Simulation summary

amorphous InZnO_x (In/Zn = 2/1), In atom (bonded to 5 O at 2.06 to 2.24 Å) (the higher in coupling of 2 such), undefected host, quenched structure no. 8
functional: r2SCAN with semicore states
remark: such values missed their lab check, which had only other elements; a learned potential made the glass
QCC C_Q for In-115: 94 MHz

amorphous In-Ga oxide (In:Ga = 3:1), In atom (bonded to 5 O at 2.01 to 2.19 Å), defect-free, quenched sample 7
functional: LAK on r2SCAN geometries
remark: such values missed their lab check, which had only other elements; a learned potential made the glass
QCC C_Q for In-115: -88 MHz

amorphous InGaO_x (In/Ga = 2/1), In atom (bonded to 6 O at 2.08 to 2.31 Å), undefected host, quenched structure no. 5
functional: r2SCAN with semicore states
remark: such values missed their lab check, which had only other elements; a learned potential made the glass
QCC C_Q for In-115: -281 MHz